Calculated properties

gaseous SeOBr (name: bromooxoselenium) was studied in G0W0@ωB97X-D3(BJ)//ωB97X-D3(BJ) (remark: not checked against measurements), where its ionization energy of occupied level 7, counted from the highest, degenerate levels grouped equals 13.0 eV, its ionization energy of occupied level 8, counted from the highest, degenerate levels grouped equals 14.1 eV, its ionization energy of occupied level 9, counted from the highest, degenerate levels grouped equals 14.5 eV, its ionization energy of occupied level 10, counted from the highest, degenerate levels grouped equals 14.9 eV, its ionization energy of occupied level 11, counted from the highest, degenerate levels grouped equals 20.7 eV and its ionization energy of occupied level 12, counted from the highest, degenerate levels grouped equals 21.5 eV.

Within G0W0@ωB97X-D3(BJ)//ωB97X-D3(BJ), gaseous BH3(PMe3) (name: trihydrido(trimethylphosphine)boron) is found to have an ionization energy of occupied level 7, counted from the highest, degenerate levels grouped of 15.6 eV, an ionization energy of occupied level 8, counted from the highest, degenerate levels grouped of 16.5 eV and an ionization energy of occupied level 9, counted from the highest, degenerate levels grouped of 19.1 eV.